Crystal & Case & Functional & Remark & Closest Al···H contact, Al of the molecule to H of an inhibitor [Å] & Vertical distance of the precursor's Al above the undisturbed layer's highest heavy atom [Å] & net Bader charge of the adsorbed molecule [e] \\
\hline
bare W(110) slab & isopropoxodimethylaluminium adsorbed on a full inhibitor layer of acetic acid (bound by AcOH → C2H3O2* + ½ H2; 7.4 per nm²), less one molecule per cell,, 1.48 nm² of surface per supercell & r²SCAN+rVV10 & a better pose may have been missed; the adsorbed precursor has a lower state, perhaps behind a barrier & 2.75 & 3.1 & 0.00 \\
bare Cu(111) slab & AlCl3 adsorbed on a full inhibitor layer of butanethiol (bound by BuSH → C4H9S* + ½ H2; 6.1 per nm²), 1.48 nm² of surface per supercell & r²SCAN+rVV10 & - & 2.07 & 2.7 & 0.00 \\